formula; system; method; remark; result
dehydrogenation of N2H4* to NH2NH* by adsorbed N,N'-dimethylacetamidinate to form the adsorbed amidine on Ru(10-15); HMe-amd: N,N'-dimethylacetamidine, Me-amd: N,N'-dimethylacetamidinate; RPBE//rev-vdW-DF2; not checked against measurements; reaction energy E_rxn, non-interacting separate adsorbates 0.21 eV
the reaction SiH2Br* → SiH2* + Br* on Mo(321); -; r²SCAN+rVV10//rev-vdW-DF2; not checked against measurements; reaction energy E_rxn, non-interacting separate adsorbates -1.59 eV
surface reaction CH3CHC_ads → CH2CHC_ads + H_ads on NiSi(111), Ni/Si termination; -; rev-vdW-DF2; not checked against measurements; reaction energy E_rxn, non-interacting separate adsorbates -0.06 eV
OOH(ads) → OH(ads) + O(ads) on the Cu(111) surface; -; rev-vdW-DF2; not checked against measurements; reaction energy E_rxn, non-interacting separate adsorbates -2.58 eV
OH-terminated amorphous Al2O3 (7.2 OH nm⁻²); reaction SiH4 → SiH3* + H*, in-plane cell area 1.11 nm²; ωB97M-V//r²SCAN+rVV10; "not checked against measurements; one patch of a glass that a learned potential made; the slab has a lower form"; reaction energy with the products still adsorbed and the surface annealed, referenced to the separated reactants 0.09 eV
OH-terminated amorphous SiO2 (4.1 OH nm⁻²); "reaction O-H* + HfCp(NMe2)3 → O-Hf(C5H5)(NMe2)2* + HNMe2 (HfCp(NMe2)3 = (cyclopentadienyl)tris(dimethylamido)hafnium) at a full inhibitor layer of butyltrihydroxysilane (bound by Si(nBu)(OH)3 + H* → SiC4H11O2* + H2O; 2.8 per nm²), in-plane cell area 1.45 nm²"; optB88-vdW//r²SCAN+rVV10; "not checked against measurements; one patch of a glass that a learned potential made; the separated products may be too high; the slab has a lower form"; ΔE_rxn (separated reactants → separated products) -0.43 eV
cyclo[CH2CH2CH2CHCH]* + * → cyclo[CH2CH2CHCHCH]* + H* on CoSi2(110) (Co/Si-terminated); -; r²SCAN+rVV10//rev-vdW-DF2; not checked against measurements; reaction energy E_rxn, non-interacting separate adsorbates 0.41 eV
dehydrogenation of HCOOH* to HCOO* by adsorbed N,N'-dimethylacetamidinate to form the adsorbed amidine on Ir(111); HMe-amd: N,N'-dimethylacetamidine, Me-amd: N,N'-dimethylacetamidinate; optB88-vdW//rev-vdW-DF2; not checked against measurements; reaction energy E_rxn, non-interacting separate adsorbates -0.42 eV
β-Si3N4(0001) with 6.0 NH2 and 6.0 NH per nm²; "reaction N-SiH2I* + NH2 → N-SiHI* + NH3 (hydrogen abstraction by a radical; following N-H* + SiH2I2 → N-SiH2I* + HI; the grafted Si is bonded to one NH of the surface), 1.50 nm² cell"; HSE06-D3(BJ)//r²SCAN+rVV10 with a ωB97M-V cluster correction; not checked against measurements; "ΔE_rxn (separated reactants → separated products) -0.90 eV; reaction energy from isolated reactants to adsorbed products (before desorption) -1.21 eV; desorption energy of the gaseous byproduct 0.31 eV"
C2H5(ads) → CH3CH(ads) + H(ads) on the W(110) surface; -; r²SCAN+rVV10//rev-vdW-DF2; not checked against measurements; reaction energy E_rxn, non-interacting separate adsorbates -0.58 eV
the reaction CH2CH* → CH2C* + H* on N-terminated ε-TaN(10-11); -; r²SCAN+rVV10//rev-vdW-DF2; not checked against measurements; reaction energy E_rxn, non-interacting separate adsorbates -0.27 eV
silicon (100) surface, 2×1 dimer reconstruction, with one hydrogen atom on each dimer atom; "reaction [C4H9O3P]H* + MoCl5 → [C4H9O3P]MoCl4* + HCl at a full inhibitor layer of butylphosphonic acid (bound by BuPO3H2 + H* → PC4H10O3* + H2; 5.1 per nm²), in-plane cell area 1.18 nm²"; r²SCAN+rVV10; "not checked against measurements; a chelated product may be lower; the separated products may be too high"; ΔE_rxn (separated reactants → separated products) 1.50 eV
OH-terminated amorphous HfO2 (6.7 OH nm⁻²); "reaction O-[C4H12NSi]* + Hf(MeCp)2Me(OMe) → O-Hf(MeCp)2(OMe)* + [C4H12NSi]Me (Hf(MeCp)2Me(OMe) = methoxo(methyl)bis(methylcyclopentadienyl)hafnium) at a full inhibitor layer of bis(dimethylamino)dimethylsilane (bound by SiMe2(NMe2)2 + H* → SiC4H12N* + C2H7N; 1.7 per nm²), less one molecule per cell,, in-plane cell area 1.19 nm²"; optB88-vdW//r²SCAN+rVV10; "not checked against measurements; one patch of a glass that a learned potential made; other bonds change too"; "final-state energy with products adsorbed, relative to reactants at infinite separation -1.62 eV; ΔE_rxn (separated reactants → separated products) -0.32 eV"
bare (001) face of TiSi2 in the C54 structure (Strukturbericht notation); reaction MoOF4 → MoF4* + O* (with further changes of bonds), in-plane cell area 1.57 nm²; RPBE//r²SCAN+rVV10; "not checked against measurements; a structure isn't fully relaxed; other bonds change too; the slab has a lower form"; final-state energy with products adsorbed, relative to reactants at infinite separation -2.80 eV
Si3H8* → SiH3SiH2SiH2* + H* on the Si-terminated tetragonal WSi2(112) surface; -; optB88-vdW//rev-vdW-DF2; not checked against measurements; reaction energy E_rxn, non-interacting separate adsorbates -1.23 eV
clean TiN(100); "reaction MoF6 → MoF5* + F* at a full inhibitor layer of aniline (bound by aniline → C6H6N* + ½ H2; 4.5 per nm²), in-plane cell area 1.78 nm²"; optB88-vdW//r²SCAN+rVV10; not checked against measurements; final-state energy with products adsorbed, relative to reactants at infinite separation -1.80 eV
surface reaction IrCl(CO)3(ads) + SiI3(ads) → Ir(CO)3(ads) + SiClI3(ads) on Si-terminated IrSi(011) (lattice parameters b < a < c); -; rev-vdW-DF2; this method puts whole depositions too far uphill; reaction energy E_rxn, non-interacting separate adsorbates 0.92 eV
surface reaction SiHF_ads → SiH_ads + F_ads on CoSi(100), Co/Si termination; -; optB88-vdW//rev-vdW-DF2; not checked against measurements; reaction energy E_rxn, non-interacting separate adsorbates 0.29 eV
surface reaction NH(ads) → H(ads) + N(ads) on Rh(111); -; rev-vdW-DF2; not checked against measurements; reaction energy E_rxn, non-interacting separate adsorbates 0.08 eV